Simulation summary

## H-passivated Si(110) slab, one H per top Si atom, with 4.8 H per square nanometre adsorbed on it, reaction H(g) → H(surface), in-plane supercell area: 1.25 nm2
RPBE//r²SCAN+rVV10 results
remark: r2SCAN+rVV10 missed its lab check on metals; a rebuilt layer, which a real surface needn't reach
coverage-averaged reaction energy, 0 → this coverage: -2.16 eV

## AlN(10-10), with one OH on each top Al and one H on each top N, after adsorbing 8.6 HF per nm², reaction HF(g) → HF(surface, split or whole), in-plane supercell area: 0.93 nm2
RPBE//r²SCAN+rVV10 results
remark: not checked against measurements; a rebuilt layer, which a real surface needn't reach; the starting surface has a lower form
coverage-averaged reaction energy, 0 → this coverage: -1.52 eV
mean reaction energy between 6.5 nm⁻² and this coverage: -0.81 eV

## amorphous HfO2 with 6.7 OH per nm², after adsorbing 3.3 HCl per nm², reaction HCl(g) → HCl(surface, split or whole), 1.20 nm² cell
HSE06//r²SCAN+rVV10 results
remark: not checked against measurements; a rebuilt layer, which a real surface needn't reach; one patch of a glass that a learned potential made
coverage-averaged reaction energy, 0 → this coverage: -1.12 eV
mean reaction energy between 1.7 nm⁻² and this coverage: -1.02 eV

## initially bare α-Al2O3(0001), after replacing 2.9 O per nm² by 2 Br each, reaction O(surface) + 2 HBr(g) → 2 Br(surface) + H2O(g), 1.37 nm² cell
r²SCAN+rVV10 results
remark: not checked against measurements; a rebuilt layer, which a real surface needn't reach
coverage-averaged reaction energy, 0 → this coverage: -1.57 eV
mean reaction energy between 0.7 nm⁻² and this coverage: -1.54 eV

## Si3N4(0001) (β phase, starting termination 6.0 F/nm² and 6.0 NH/nm², then N → 3 F at 4.0 sites/nm²), reaction N(surface) + 3/2 F2(g) → 3 F(surface) + 1/2 N2(g), in-plane supercell area: 1.50 nm2
RPBE//r²SCAN+rVV10 results
remark: not checked against measurements; a rebuilt layer, which a real surface needn't reach
coverage-averaged reaction energy, 0 → this coverage: -9.89 eV

## initially bare Al(111), after adsorbing 14.5 O per nm², reaction O(g) → O(surface), 0.83 nm² cell
rev-vdW-DF2//r²SCAN+rVV10 results
remark: r2SCAN+rVV10 missed its lab check
coverage-averaged reaction energy, 0 → this coverage: -7.93 eV

## (101) surface of α-cristobalite SiO2 with 4.9 single silanols per nm², after replacing 4.9 OH per nm² with F, reaction OH(surface) + 1/2 F2(g) → F(surface) + 1/2 O2(g) + 1/2 H2(g), in-plane supercell area: 1.63 nm2
r²SCAN+rVV10 results
remark: not checked against measurements
coverage-averaged reaction energy, 0 → this coverage: -0.67 eV

## surface obtained from the bare (111) face of bixbyite-structured In2O3 by exchanging 6.8 O per nm² for 2 Br apiece, reaction O(surface) + 2 HBr(g) → 2 Br(surface) + H2O(g), in-plane supercell area: 1.78 nm2
rev-vdW-DF2//r²SCAN+rVV10 results
remark: not checked against measurements; a rebuilt layer, which a real surface needn't reach
coverage-averaged reaction energy, 0 → this coverage: -1.69 eV
mean reaction energy between 5.1 nm⁻² and this coverage: -1.01 eV

## Si0.5Ge0.5(100)-(2×1), one Cl per dimer atom, with 4.9 Cl per nm² then replaced by F, reaction Cl(surface) + HF(g) → F(surface) + HCl(g), in-plane supercell area: 1.23 nm2
(RPA+rSE)@PBEsol//r²SCAN+rVV10 results
remark: r2SCAN+rVV10 missed its lab check on metals; a rebuilt layer, which a real surface needn't reach; one random arrangement of the alloy
coverage-averaged reaction energy, 0 → this coverage: -0.09 eV

## clean Ag(111) surface after uptake of 4.6 Cl atoms/nm², reaction HCl(g) → Cl(surface) + 1/2 H2(g), in-plane supercell area: 0.86 nm2
r²SCAN+rVV10 results
remark: this method missed its lab check
coverage-averaged reaction energy, 0 → this coverage: -1.07 eV

## clean p(2×2)-reconstructed Ge(100) surface with asymmetric (buckled) dimers after uptake of 9.4 F atoms/nm², reaction HF(g) → F(surface) + 1/2 H2(g), in-plane supercell area: 1.28 nm2
rev-vdW-DF2//r²SCAN+rVV10 results
remark: r2SCAN+rVV10 missed its lab check on metals; a rebuilt layer, which a real surface needn't reach
coverage-averaged reaction energy, 0 → this coverage: -0.66 eV

## clean Cu(100) surface after uptake of 1.0 N atoms/nm², reaction 1/2 N2(g) → N(surface), in-plane supercell area: 1.01 nm2
rev-vdW-DF2//r²SCAN+rVV10 results
remark: r2SCAN+rVV10 missed its lab check
coverage-averaged reaction energy, 0 → this coverage: 0.48 eV

## rearranged form of bare β-Ga2O3(010), after replacing 7.3 O per nm² by S, reaction O(surface) + 1/2 S2(g) → S(surface) + 1/2 O2(g), in-plane supercell area: 1.37 nm2
HSE06//r²SCAN+rVV10 results
remark: not checked against measurements; a rebuilt layer, which a real surface needn't reach
coverage-averaged reaction energy, 0 → this coverage: 0.86 eV

## clean Ru(0001) surface after uptake of 7.9 N atoms/nm², reaction NH3(g) → N(surface) + 3/2 H2(g), in-plane supercell area: 0.76 nm2
r²SCAN+rVV10 results
remark: this method missed its lab check
coverage-averaged reaction energy, 0 → this coverage: 0.21 eV

## initially clean rutile TiO2(110) with 1.7 O atoms per nm² each replaced by 2 Br atoms, reaction O(surface) + Br2(g) → 2 Br(surface) + 1/2 O2(g), in-plane supercell area: 1.15 nm2
r²SCAN+rVV10 results
remark: not checked against measurements; a rebuilt layer, which a real surface needn't reach; sensitive to the slab's thickness
coverage-averaged reaction energy, 0 → this coverage: 0.17 eV

## Mo(110), with half a layer of O in threefold hollows (2×1), after adsorbing 10.7 Cl per nm², reaction 1/2 Cl2(g) → Cl(surface), 1.12 nm² cell
r²SCAN+rVV10 results
remark: this method missed its lab check; a rebuilt layer, which a real surface needn't reach
coverage-averaged reaction energy, 0 → this coverage: -1.75 eV
mean reaction energy between 7.2 nm⁻² and this coverage: -0.91 eV